First-principles data

With r²SCAN with semicore states, we obtain for a Ga atom (bonded to 4 O at 1.83 to 1.92 Å) in a-In-Ga-O (cation ratio In:Ga = 1:5) (pristine, quenched model 4) (remark: such values missed their lab check; a learned potential made the glass) a ⁷¹Ga C_Q of 30.3 MHz.